{"formula": "LiCd₂GaTe₄", "sg": "I4̄2m, No. 121", "xc": "GGA-PBEsol", "volume [Å³/atom]": 31.8}
{"formula": "NbW₅Mo", "sg": "Fmm2, No. 42", "case": "+2% (010) biaxial strain", "xc": "PET-OMat-S (machine-learned potential)", "energy relative to the unstrained cell [meV/atom]": 17.00, "mean in-plane stress, positive in tension [GPa]": 8.079}
{"formula": "IrCo₄NiGa₂", "sg": "R3̄m, No. 166", "xc": "SevenNet-l3i5 (machine-learned potential)", "elastic constant C44 [GPa]": 38.23, "Poisson's ratio (Hill average)": 0.418, "longitudinal speed of sound in a polycrystal [km/s]": 4.884, "transverse speed of sound in a polycrystal [km/s]": 1.829, "elastic Debye temperature [K]": 269.9}
{"formula": "MgIr₂CoC", "sg": "P4/mmm, No. 123", "xc": "LDA", "density of states within about 0.2 eV of the Fermi level [states/eV per atom]": 0.642, "largest spin moment on one atom [μB]": 0.001}
{"formula": "Sn₈S₃Se₄Te", "sg": "P4/mmm, No. 123", "xc": "LDA", "volume [Å³/atom]": 25.8}
{"formula": "Y₄PAsSb₂", "sg": "P2/m, No. 10", "xc": "vdW-DF-C09", "calculated band gap [eV]": 0.00}
{"formula": "RbCuWO₄", "sg": "I4̄, No. 82", "case": "+3% (001) biaxial strain", "xc": "HSE", "calculated band gap [eV]": 3.08}
{"formula": "HfCuIr₂Co₂Al₂", "sg": "P4̄m2, No. 115", "case": "+3% (001) biaxial strain", "xc": "r²SCAN", "remark": "doubtful", "energy relative to the unstrained cell [meV/atom]": 21.51}
{"formula": "LaAuAg", "sg": "I4mm", "xc": "PBEsol+SOC", "density of states within about 0.2 eV of the Fermi level [states/eV per atom]": 0.517}
{"formula": "TaIr₃Ga₂", "sg": "P4/mmm, No. 123", "case": "under 5 GPa pressure", "xc": "SevenNet-l3i5 (machine-learned potential)", "bulk modulus [GPa]": 235}
{"formula": "Au₅Ag₄Sb", "sg": "P3m1, No. 156", "xc": "HSE", "calculated band gap [eV]": 0.00}
{"formula": "Li6PSe5Cl", "sg": "F-43m", "xc": "mTASK", "remark": "doubtful", "hole mass (harmonic mean over directions) [m_e]": 3.866}
{"formula": "In₄Te₂SeS", "sg": "R3m, No. 160", "case": "+0.75% (0001) biaxial strain", "xc": "HSE06+D3", "strain normal to the (0001) plane [%]": -0.678}
{"formula": "HfRh4In2Si", "sg": "P4/mmm", "case": "+1% biaxial strain in the (001) plane", "xc": "r²SCAN", "volume [Å³/atom]": 15.7}
{"formula": "BiSF", "sg": "P63mc", "case": "on the lattice of BiSeF", "xc": "rev-vdW-DF2", "bulk modulus [GPa]": 17}
{"formula": "Hf4C3O", "sg": "R-3m", "xc": "SevenNet-0 (machine-learned potential)", "lowest optical phonon at the zone centre (negative if imaginary) [cm⁻¹]": 65.05}